| crystal | space group | case | functional | remark | result |
|---|---|---|---|---|---|
| LiLa2FeO6 | R-3 | Cr substituting for Li, 1 in 4 | HSE06 hybrid DFT | not the ground state; doubtful | computed widest band gap in the vicinity of the Fermi level 2.078 eV |
| InAl4As3Sb2 | C2 | Be substituting for Al (next to 2 As and 2 Sb), 1 in 12 | HSE06 hybrid DFT | - | computed widest band gap in the vicinity of the Fermi level 1.687 eV; computed occupied-unoccupied gap 0.000 eV |
| orthorhombic TiGeO4 | Pmc2_1 | neutral titanium monovacancy (V_{Ti}), 24-atom simulation cell | r2SCAN meta-GGA | - | computed widest band gap in the vicinity of the Fermi level 1.156 eV; computed occupied-unoccupied gap 0.892 eV |
| β-selenious anhydride | - | niobium at the selenium position (Nb_{Se}) (site 1 of 2), substituted fraction x = 1/8 | B3PW91 | - | computed widest band gap in the vicinity of the Fermi level 2.826 eV; computed occupied-unoccupied gap 2.358 eV; total magnetization of the cell 1 μ_B; maximum spin magnetic moment on a single atom 0.776 μ_B |
| monoclinic Ga7AlP3As5 | Cm | sulfur at the phosphorus position (S_{P}) (site 3 of 3), substituted fraction x = 1/6 | HSE06 hybrid DFT | - | computed widest band gap in the vicinity of the Fermi level 1.435 eV; computed occupied-unoccupied gap 0.000 eV |
| cubic CaMnF6 | Fm-3m | - | HLE17 | - | computed widest band gap in the vicinity of the Fermi level 2.974 eV; computed occupied-unoccupied gap 2.974 eV |
| orthorhombic AgHgSI | Pmma | bromine at the iodine position (Br_{I}) (6-fold site), substituted fraction x = 1/8 | r2SCAN meta-GGA | - | computed widest band gap in the vicinity of the Fermi level 1.594 eV; computed occupied-unoccupied gap 1.594 eV |
| rhombohedral Na2AgTlCl6 | R3 | lead at the thallium position (Pb_{Tl}), substituted fraction x = 1/4 | r2SCAN+rVV10 | - | computed widest band gap in the vicinity of the Fermi level 2.354 eV; computed occupied-unoccupied gap 0.000 eV |
| monoclinic InGa3Al2P6 | C2 | neutral phosphorus self-interstitial (P_{i}), 36-atom simulation cell | r2SCAN meta-GGA | - | computed widest band gap in the vicinity of the Fermi level 0.524 eV; computed occupied-unoccupied gap 0.305 eV |
| trigonal Al8AsSb7 | P3m1 | cadmium at the aluminum position (Cd_{Al}) (site 6 of 8), substituted fraction x = 1/32 | r2SCAN meta-GGA | doubtful: the moment doesn't fit the electron count, so bands are partly filled on this k-mesh | computed widest band gap in the vicinity of the Fermi level 0.498 eV; computed occupied-unoccupied gap 0.000 eV |
| tetragonal InGa3P4 | P-4m2 | neutral antisite gallium on the indium sublattice (Ga_{In}), 32-atom simulation cell | r2SCAN+D4 | - | computed widest band gap in the vicinity of the Fermi level 1.786 eV; computed occupied-unoccupied gap 1.786 eV |
| rhombohedral Ba2SrTeO6 | R-3 | rubidium at the strontium position (Rb_{Sr}), substituted fraction x = 1/4 | HSE06 hybrid DFT | - | computed widest band gap in the vicinity of the Fermi level 4.668 eV; total magnetization of the cell 1 μ_B; maximum spin magnetic moment on a single atom 0.079 μ_B |